First-principles data

Crystal & Symmetry & Case & Theory & Remark & Result \\
\hline
Cu$_{2}$HgSnTeS$_{3}$ & Cm, No. 8 & negative charge carriers (e⁻) & HSE06 + spin-orbit coupling & - & Seebeck coefficient at 600 K (doping 1e+18 per cm³) -302 μV/K; Seebeck coefficient at 600 K (doping 1e+19 per cm³) -138 μV/K; Seebeck coefficient at 600 K (doping 1e+20 per cm³) -75 μV/K \\
β-YSF & - & free holes & HSE06 + spin-orbit coupling & - & highest power factor over relaxation time (300 K) 8.6 ×10¹⁰ W/(m K² s); highest power factor over relaxation time (600 K) 21 ×10¹⁰ W/(m K² s); highest power factor over relaxation time (900 K) 32 ×10¹⁰ W/(m K² s) \\
Cu$_{3}$MnSe$_{4}$ & P$\bar{4}$3m, No. 215 & - & r2SCAN & - & rms displacement along one axis at 298 K (Cu) 0.129 Å; rms displacement along one axis at 298 K (Mn) 0.103 Å; rms displacement along one axis at 298 K (Se) 0.114 Å \\
Hf$_{3}$Zn$_{3}$N & Fd$\bar{3}$m, No. 227 & - & r2SCAN & - & highest phonon frequency 566 cm-1; mean phonon frequency 192 cm-1; Debye temperature of the mean phonon frequency 368 K; widest phonon gap 230 cm-1; zero point energy 35.7 meV/atom; isochoric specific heat at 298 K 0.214 J/(g K) \\
Cs$_{3}$Sr$_{2}$PaS$_{6}$ & C2/m, No. 12 & temperature: 300 K & r2SCAN+rVV10 & - & cubic forces at classical thermal displacements percent of harmonic 21; four phonon percent of heat carrying phonons scattering 12; tunnelling percent of conductivity 5 \\
CsNdO$_{2}$ & P6$_{3}$/mmc, No. 194 & temperature: 600 K & r2SCAN & - & frequency below which heat is carried (50%) 67 cm-1; frequency below which heat is carried (90%) 152 cm-1 \\
Zn4Se3S & R3m & - & r2SCAN & signs depend on the cell's orientation & Pockels coefficient (r33) -2.65 pm/V; Pockels coefficient (r22) -1.86 pm/V; Pockels coefficient (r51) 1.28 pm/V; Pockels coefficient (r13) 1.26 pm/V \\
β-B4CuO7 & - & at a temperature of 300 K & r2SCAN & - & frequency below which heat is carried in 100 nm grains (50%) 178 cm-1; frequency below which heat is carried in 100 nm grains (90%) 486 cm-1 \\